DFT results

| Formula | Space group | Method | Computed bandgap [eV] |
|---|---|---|---|
| PbPt₂SnZr₂ | R3m | r2SCAN meta-GGA | 1.02 |